Crystal  Symmetry  Method  Result
Ti2Zn2Al  Cmmm  r2SCAN meta-GGA  nearest-neighbour Zn–Zn distance 2.45 angstrom; Zn–Al nearest-neighbor distance 2.59 angstrom; nearest-neighbour Ti–Ti distance 2.73 angstrom
Sr2CuAsN  P21/m  r2SCAN meta-GGA  Cu–N nearest-neighbor distance 1.86 angstrom; Cu–As nearest-neighbor distance 2.39 angstrom; Sr–N nearest-neighbor distance 2.53 angstrom